First-principles data

When the (001) surface of Ca3InP3 [Pnma] is calculated with DFT-r2SCAN, the surface energy γ is 0.7 J/m2.
When Zn3Te2Se [#9] is calculated with DFT-HSE06, the theoretical smallest valence-to-conduction band separation at the same k-point is 2.16 eV and the theoretical SOC-corrected band gap is 1.92 eV.